Computed values

orthorhombic AgBrCl2ILiTl2 [Pmm2, #25]
functional: BEEF-vdW
electron effective mass m*: 0.70 m₀

trigonal Ag2Cu7 [P-31m, #162], (11-20) slab, 4.6 Å thick film
functional: HSE06 hybrid DFT
remark: doubtful: it includes the strain energy of another functional's geometry
surface energy: 1.24 J/m2

Ag4Hg2Sn2SeS7 [P1]
functional: MS-PBEl
remark: doubtful: it includes the strain energy of another functional's geometry
E_form: -0.16 eV per atom

orthorhombic MoSi2 [Pnma, #62], (001) slab, 4.2 Å thick film
functional: r2SCAN meta-GGA
calculated band gap E_g: 0.00 eV